- amorphous phase of In-Ga-Zn-O with 1:2:1 cation stoichiometry, O atom (bonded to 3 Ga at 1.85 to 2.05 Å), no defects, quench #8: r2SCAN with semicore states (remark: such values missed their lab check; a learned potential made the glass) NQCC C_Q for ¹⁷O 5.91 MHz
- fluorinated wurtzite ZnO(0001), with 5.6 bridging F per nm², etch step *ZnF2 + *O + HF(g) + H2O(g) → *ZnF2-F + *O-H + H2O(g), where F is shared with Zn and Zn (HF splitting its H-F bond over ZnF2 and O, with H2O as the proton's relay), 1.08 nm² cell: r2SCAN+rVV10 (remark: the polar slab has an unscreened field) r(Zn-F) at the TS, bond formed 2.11 Å, O-H distance at the transition state (a bond that the reaction forms, shorter of two) 1.03 Å, O-H distance at the transition state (a bond that the reaction forms, longer of two) 1.31 Å, fluorine-hydrogen distance in the transition-state geometry, for the bond that breaks 1.45 Å, oxygen-hydrogen distance in the transition-state geometry, for the bond that breaks 1.17 Å, lower-bound estimate of the imaginary harmonic frequency at the transition state 633 1/cm
- 2×1-reconstructed (100) face of germanium with each row consisting of identically oriented SH–Ge–Ge–H dimers, band of the S-H stretch of weakly hydrogen-bonded SH bonded to Ge (mixed with the S-H stretch of SH bonded to Ge; one mode per cell) at the reacting site before the step S-H* + Hf(NMe2)4 → S-Hf(NMe2)3* + HNMe2, 1.3 nm² surface cell: r2SCAN+rVV10 (remark: rough for a hydrogen-bonded group) 0→1 transition wavenumber (Morse oscillator estimate) 2511 1/cm
- bromellite (BeO), migration of the Mo interstitial, path: the lowest for long-range travel within one plane, charge +2: DFT-PBEsol (remark: not checked against measurements) barrier height for migration 1.57 eV, migration volume ΔVm = ∂Em/∂P -0.8 Å³
- beta-Ga2O3 (C2/m), As on O's site, threefold (two tetrahedral Ga neighbors) O site, charge -1, As relaxed off the site: PBEsol (partly with r2SCAN force constants) + T-matrix (remark: not checked against measurements; the defect's scattering is probably a little low; a charged defect's resonance can depend on the cell's size) frequency of the lowest phonon-scattering resonance, sharp or broad, determined from scattering phase shifts 2.4 THz
- a regular Si-O bond near the interface of amorphous Al2O3 on amorphous SiO2, 0.4 Å into the amorphous Al2O3 from interface 1, total charge 0, reaction: Si-O + H2 → Si-H + H-O: HISS (remark: one path at one site in one model; not checked against measurements) initial-state energy relative to the isolated neutral site and gas-phase H2 0.10 eV, final-state energy relative to the isolated neutral site and gas-phase H2 0.88 eV
- amorphous HfOF2, reaction Hf* + 4 F* + 4 SiH4(g) → Hf vacancy + HfH4(g) + 4 SiH3F(g) at a top Hf atom (originally bonded to 6 F), 1.39 nm² supercell: HSE06-D3(BJ)//r2SCAN+rVV10 (remark: r2SCAN+rVV10 missed its lab check on which materials etch; one site of one small amorphous model) overall reaction energy per atom removed 7.36 eV
- clean (10-10)-oriented AlN surface, N atom (in C10H24N3W; bonded to 2 C and W, and to Al of the surface) of reacted W(NtBu)2(NMe2)2 (split into C10H24N3W (on Al and N) and C2H6N (on Al)), θ = 0.59 nm⁻²: r2SCAN+rVV10 (remark: other products may be lower) shortest N–C bond 1.47 Å, maximum N–C bond length 1.49 Å, d_N-W 2.19 Å, N–Al(surf) bond length 1.96 Å, vertical distance above the highest heavy atom of the adsorbate-free surface 1.8 Å
- AlAs (F-43m) at a substitutional C doping level of 6.8×10²⁰ cm⁻³ (As-site dopant fraction x = 3.12%), periodic dopants in the neutral charge state, lattice vectors of the r2SCAN-relaxed undoped host, spin-orbit effects omitted: TASK on r2SCAN geometries (remark: not checked against measurements) doped-to-undoped band velocity ratio at the Fermi surface, corrected for supercell band folding 0.98, spectral weight of the unfolded band at the Fermi surface 93 %, C contribution to the band at the Fermi level 1.1 %, band weight on replaced host atom (undoped, at FS) 2.6 %
- the reaction Ir(EtCp)(cod)* → Ir(cod)* + (EtCp)* on Ir(100), cod: 1,5-cyclooctadiene: RPBE//rev-vdW-DF2 (remark: DFT didn't follow the whole path) ETS − E(gas-phase reactant) 0.40 eV
- TiB2 (P6/mmm), Ta on Ti's site: PBEsol on r2SCAN geometries (remark: not checked against measurements; may not be converged with the cell's size) Ta impurity formation energy, referenced to bulk Ta and bulk Ti 0.75 eV
- bare Ru(0001) surface, band of the Ru-C stretch of C bonded to Ni, O and Ru (mixed with the motion of the slab's own bonds; skeletal bend at Ni bonded to three C and three Ru; 2 modes per cell) at the reacting site after the step Ni(CO)4 → Ni(CO)3* + CO*, 1.0 nm² surface cell: rev-vdW-DF2 (remark: not checked against measurements; the product may have lower forms) infrared intensity I⊥ (per cell, field perpendicular to the surface plane) 0.9 km/mol
- α-Al2O3 (R-3c), W_i, total magnetic moment 0 μB for q = +4 and 1 μB for q = +3: DFT-HSE06 (remark: the same atoms are lower as another defect; one charge is never the lowest (negative U); the spin is unsure; it has rearranged away from the named sites; such barriers missed their lab check, and real ones can be far lower) classical hole capture barrier at charge +3 from the configuration coordinate diagram 0.88 eV, hole capture barrier from Marcus theory (initial charge state +3) 0.82 eV
- decomposition of SiHCl3* to SiCl3* + H* over Co/Si-terminated CoSi(100) in the presence of preadsorbed atomic chlorine (8.5 atoms/nm²), supercell area of 1.17 nm²: optB88-vdW//rev-vdW-DF2 (remark: the same calculation in rev-vdW-DF2 missed its lab check on clean surfaces' barriers; the surface itself rearranges; the layer rearranges into a higher form than its reference, and a lower one may exist) activation energy from the adsorbed reactant 2.49 eV
- CH2NH* dissociation to CHNH* + H* on the RuAl(110) surface exposing both Al and Ru: harmonic transition-state theory on rev-vdW-DF2 (remark: this method missed its lab check on barriers) decadic logarithm of the forward rate coefficient in s⁻¹ at 200 °C 13.0, decadic logarithm of the forward rate coefficient in s⁻¹ at 300 °C 13.1, decadic logarithm of the forward rate coefficient in s⁻¹ at 400 °C 13.1, log10 of the reverse rate constant in s⁻¹ at 300 °C, per site at unit coverages 7.6, base-10 logarithm of the reactive sticking coefficient at 300 °C 0.0
- sublimation Fe2(StBu)2(NO)4(s) → Fe2(StBu)2(NO)4(g), molecular solid, C2/m, 1 f.u. per primitive cell: rev-vdW-DF2 (remark: this method missed its lab check on differences between like compounds) Δ_subE_ZPE -3.9 kJ/mol
- low-cristobalite SiO2(101) with 4.9 Si–CH3 per square nanometre, etch step (*O)3Si(CH3) + HF(g) + H2O(g) → (*O)2SiF(CH3) + *OH + H2O(g) (HF breaking the Si-O back bond, with H2O as the proton's relay), cell area 1.63 nm²: HSE06-D3(BJ)//r2SCAN+rVV10 with a CCSD(T) cluster correction (remark: r2SCAN+rVV10 missed its lab check on barriers; a better way to the gas may need less) effective activation energy Ea,eff (largest rise from any state to any subsequent state, desorption included) 1.43 eV
- substitutional Sn on the Ti site 1.0 Å below the Si-terminated C49-TiSi2(021) surface, setting a < c < b, Sn not retained on the lattice site: RPBE on rescaled rev-vdW-DF2 geometries (remark: the same calculation in rev-vdW-DF2 missed its lab check on pure metals; the real surface would probably be partly covered by its own adatoms; metastable, as the impurity lies lower away from the site) formation energy of substitutional Sn on the Ti site (relative to bulk solid α-Sn and Ti) 2.13 eV
- (001)-oriented BaTiO3/BaSnO3 perovskite superlattice, 2:2 layering, zero stress, Amm2: r2SCAN+rVV10 (remark: not checked against measurements) largest deviation of O from its ideal lattice site 0.12 Å
- post-reaction complex of the ligand exchange ReCl5 + AlI3 → ReCl4I + AlClI2 in the gas phase, multiplicity = 3: ωB97M-V//ωB97X-D3(BJ) (remark: not checked against measurements; strong spin-orbit coupling is left out) 298 K enthalpy referenced to the isolated reactants -114.3 kJ/mol
- amorphous indium-gallium oxide (3:1 In:Ga), In atom (bonded to 4 O; 3.94 Å from the defect) at an O vacancy with one H 3.2 Å away (charge -1; as H on metal; the missing O was bonded to 4 In; the metals nearest to the vacant site are In at 1.8 Å, In at 1.8 Å, In at 2.4 Å, In at 3.8 Å and In at 3.8 Å): LAK on r2SCAN geometries (remark: such values missed their lab check, which had only other elements; a learned potential made the glass; metals trap two of the electrons, and in HSE06 such forms are almost never as stable as charge +1) ¹¹⁵In NMR quadrupolar coupling parameter C_Q -179 MHz
- the gas-phase ligand exchange RhH2Cl + BH3 → RhH3 + BH2Cl: r2SCAN-D4//ωB97X-D3(BJ) (remark: not checked against measurements) 298 K reaction enthalpy -64.8 kJ/mol
- the reaction AlBrCl2* → AlCl2* + Br* on Al-terminated D023-ZrAl3(110): optB88-vdW//rev-vdW-DF2 (remark: this method puts whole depositions too far uphill) reaction energy relative to isolated adsorbed species, without coadsorbate interactions -0.05 eV
- bilayer of GaSe-type GaInTe2 (Te-Ga-In-Te from the bottom) in AbbA BaaB stacking, sites labeled bottom to top, uppercase for anions and lowercase for cations: DFT (LDA) (remark: not checked against measurements) VBM energy with the top-side vacuum level set to zero -5.221 eV, energy of the conduction band bottom with the top-side vacuum level set to zero -4.488 eV